Computed values

| Compound | Symmetry | System | experiment | Method | Remark | Result |
|---|---|---|---|---|---|---|
| Mn3FeNi4 | P4/mmm | +2% biaxial strain in the (001) plane, other dimensions held | - | PET-OMat-S (machine-learned potential) | - | energy relative to the unstrained cell 8.289 meV/atom; mean in-plane stress, positive in tension 5.405 GPa |
| Al₂B₄N₅Sb | #156 | - | - | DFT (LDA) | doubtful: the k-mesh, or the interpolation on it, may be too coarse | density of states within about 0.4 eV of the Fermi level 0.132 states/eV per atom |
| Ga5AlN6 | R3 | - | - | DFT-PBE | - | mean electron effective mass 0.19 electron masses |
| zinc silicon nitride (ZnSiN₂) | #160 | - | - | PBE0@PBE | - | calculated band gap 2.75 eV |
| wurtzite cadmium telluride | - | biaxially strained by +3% in the (0001) plane | - | Stillinger-Weber (force field) | - | lowest optical phonon at the zone centre (negative if imaginary) 47.24 cm⁻¹ |
| Ti₂VCN₂ | #164 | +0.8% [0001] uniaxial strain | - | DFT-PBE | doubtful | density of states within about 0.2 eV of the Fermi level 0.483 states/eV per atom; energy relative to the unstrained cell 0.779 meV/atom; uniaxial stress, positive in tension 3.385 GPa |
| PbMgS₂ | #156 | - | - | DFT (LDA) | - | volume 27.0 Å³ per atom |
| ordered In₀.₇₅Al₀.₂₅N | #7 | biaxially strained by -1% in the (001) plane | - | DFT-r2SCAN | - | energy relative to the unstrained cell 2.615 meV/atom; mean in-plane stress, positive in tension -2.792 GPa |
| antifluorite magnesium stannide | - | at 3 GPa | Mg2Sn (C1, Fm-3m) at ambient pressure: band gap 0.33 eV | DFT-r2SCAN | - | calculated band gap 0.32 eV |
| zirconium orthosilicate (ZrSiO₄) | #4 | - | ZrSiO4 (phase not stated): band gap 6.5 eV | HSE06@PBE | - | calculated band gap 6.45 eV |
| calcium orthogermanate (Ca₂GeO₄) | #55 | - | - | DFT-PBE | - | calculated band gap 2.65 eV |
| GeSb₂Se₂Te₂ | #44 | - | - | DFT-PBEsol | - | longest distance from Sb to its first shell of neighbours 3.189 Å |
| Ga₃Al₃NP₅ | #8 | - | - | DFT-PBE | - | shortest distance from Ga to its first shell of neighbours 2.039 Å; longest distance from Ga to its first shell of neighbours 2.428 Å |
| TiTaCoAl₃ | #38 | biaxially strained by +2.25% in the (010) plane | - | DFT-r2SCAN | - | lattice constant a 4.036 Å; lattice constant b 3.601 Å; lattice constant c 12.41 Å; density 6.787 g/cm³; mean distance to the nearest neighbour 2.635 Å; shortest distance from Ta to its first shell of neighbours 2.731 Å |
| NbMoN₂ | #164 | biaxially strained by +1% in the (0001) plane | - | DFT-PBEsol | - | density of states within about 0.2 eV of the Fermi level 0.391 states/eV per atom; mean Fermi velocity 5.950 10⁵ m/s; energy relative to the unstrained cell 4.087 meV/atom; mean in-plane stress, positive in tension 6.799 GPa |
| BeCd₄Zn₃Te₈ | #6 | biaxially strained by -2% in the (100) plane | - | DFT (LDA) | - | volume 28.4 Å³ per atom |